Compound & Symmetry & Case & Theory & Result \\
\hline
hcp Co & P63/mmc & +3% shear strain between [1-100] and [0001] & r2SCAN meta-GGA & lowest zone-center optical phonon frequency (negative if imaginary) -250.5 1/cm \\
In$_2$PBi & #122 & - & DFT (PBEsol) & lowest zone-center optical phonon frequency (negative if imaginary) 31.70 1/cm \\
zinc lead phosphide ZnPbP$_2$ & #122 & biaxial ε$_∥$ = +1%, (001) plane & DFT (PBEsol) & lowest zone-center optical phonon frequency (negative if imaginary) 59.83 1/cm \\
β-HgS & #216 & +2.4% shear, axes [110] and [001] & r2SCAN meta-GGA & lowest zone-center optical phonon frequency (negative if imaginary) 155.2 1/cm \\
TaZrCGe & #187 & - & DFT (PBEsol) & lowest zone-center optical phonon frequency (negative if imaginary) 78.50 1/cm; phonon-induced electrical resistivity parallel to the basal plane at 300 K 33.65 uOhm cm; 300 K lattice-scattering resistivity along c 74.36 uOhm cm; electron-phonon coupling constant λ 0.782; electron mean free path at 300 K 3.645 nm \\
MgZn2SSe2 & I-4m2 & - & BEEF-vdW & lowest zone-center optical phonon frequency (negative if imaginary) 61.33 1/cm \\
barium zinc oxide BaZnO$_2$ & #152 & uniaxial strain ε = -3% along [1$\bar{1}$00] & PET-MAD-S 1.6 (machine-learned potential) & lowest zone-center optical phonon frequency (negative if imaginary) 75.15 1/cm \\
Bi2OS2 & P4/nmm & +2.25% shear strain between [001] and [100] & rVV10 & lowest zone-center optical phonon frequency (negative if imaginary) 23.70 1/cm \\
LiCo2P2 & I4/mmm & - & HSE06 hybrid DFT & lowest zone-center optical phonon frequency (negative if imaginary) 223.2 1/cm \\
scandium palladium silicide ScPd$_2$Si$_2$ & #139 & - & DFT (PBEsol) & lowest zone-center optical phonon frequency (negative if imaginary) 90.73 1/cm \\
Hf-Pt-Pd-Au compound HfPtPdAu & #119 & - & DFT (PBEsol) & lowest zone-center optical phonon frequency (negative if imaginary) 109.4 1/cm \\
Hf4InAl & P-6m2 & - & MACE-MPA-0 (machine-learned potential) & lowest zone-center optical phonon frequency (negative if imaginary) 58.73 1/cm \\